MoNbS₄ (Pmma, no. 51) by rVV10 -> formation energy -1.06 eV/atom
K₂Li₄UO₆ (P3̄m1, no. 164) by r²SCAN -> formation energy -2.31 eV/atom
Sc₂MnFeIr₂Al₂ (P4̄m2, no. 115) by HSE06 (remark: doubtful: it includes the strain energy of another functional's geometry) -> formation energy -0.66 eV/atom
GeSc₂S₂Te₂ (Imm2, no. 44) by PBEsol (remark: doubtful: it includes the strain energy of another functional's geometry) -> formation energy -1.06 eV/atom
Cs₃BiO₄ (Imm2, no. 44) by AM05 (remark: doubtful: it includes the strain energy of another functional's geometry) -> formation energy -1.27 eV/atom
MgZn₂HgTe₄ (I4̄, no. 82) by HSE06 -> formation energy -0.62 eV/atom
RbIF6 (R-3m) by PET-MAD-S 1.6 (machine-learned potential) -> formation energy -2.06 eV/atom
BaNa₂SiS₃Se (P1, no. 1) by WC (remark: doubtful: it includes the strain energy of another functional's geometry) -> formation energy -1.30 eV/atom
HfTi₃C₂N₂ (Pmmm, no. 47) by r²SCAN -> formation energy -1.54 eV/atom
TiPtAu₇ (Imm2, no. 44) by r2SCAN+SOC -> formation energy -0.15 eV/atom
zinc metagermanate (R32, no. 155) by r2SCAN+rVV10 -> formation energy -1.77 eV/atom
Hf3Ti3CoSb2 (P-62m) by PBEsol -> formation energy -0.47 eV/atom
Pt₅Ni₄Ag (P4/mmm, no. 123) by PBEsol -> formation energy -0.06 eV/atom
ZrPdAuIn (F4̄3m, no. 216) by vdW-DF-C09 (remark: doubtful: it includes the strain energy of another functional's geometry) -> formation energy -0.61 eV/atom
MgCd₄S₄Se (Imm2, no. 44) by r²SCAN -> formation energy -0.95 eV/atom
In₂Ga₂PAsSb₂ (Amm2, no. 38) by PBEsol -> formation energy -0.13 eV/atom